Simulation summary

RbTmTe4 in P4/nbm, No. 125 / r2SCAN+rVV10 / distance to the next valence band 0.77 eV
MnPt2Cu6 in C2/m / DFT-r2SCAN / plasma frequency 4.67 eV / rms Fermi velocity 5.73 ×10⁵ m/s / resistivity times mean free path 13.8 ×10⁻¹⁶ Ω m² / lowest plasma frequency 4.20 eV / highest plasma frequency 5.39 eV / resistivity times mean free path along best axis 10.7 ×10⁻¹⁶ Ω m²
La2Ni4PdGa3 in P-4m2 / DFT-r2SCAN / mean Bader basin volume (La) 21.0 Å³ / mean Bader basin volume (Ni) 15.6 Å³ / mean Bader basin volume (Pd) 19.5 Å³ / mean Bader basin volume (Ga) 16.3 Å³
BaZrSeS2 in P4/mmm, No. 123 / r2SCAN+rVV10 shifted to the HSE06 gap / refractive index at 589 nm (across c) 3.36 / refractive index at 589 nm (along c) 3.61
dipotassium magnesium dicarbonate (K2Mg(CO3)2) in R-3m, No. 166 / DFT-r2SCAN / distance to the next valence band 0.19 eV
Sc6CoSb2 in P-62m, No. 189 / DFT-r2SCAN / plasma frequency 2.02 eV / rms Fermi velocity 2.40 ×10⁵ m/s / resistivity times mean free path 31.2 ×10⁻¹⁶ Ω m² / lowest plasma frequency 1.51 eV / highest plasma frequency 2.77 eV / resistivity times mean free path along best axis 17.2 ×10⁻¹⁶ Ω m²
Na2Pb2O3 in C2/m / r2SCAN+rVV10 shifted to the HSE06 gap / theoretical onset above band gap 0.43 eV / onset of direct absorption at 10 per μm 3.09 eV / direct absorption at 589 nm 0.00 per μm / efficiency of an ideal solar cell 0.5 μm thick by direct absorption 6.7 %
CoPt3O6 in Cmmm, No. 65 / r2SCAN+U / bulk over shear modulus 2.72 / longitudinal sound speed 5.48 km/s / transverse sound speed 2.72 km/s / mean sound speed 3.05 km/s / Debye temperature 407 K / minimum lattice thermal conductivity 1.2 W/(m K)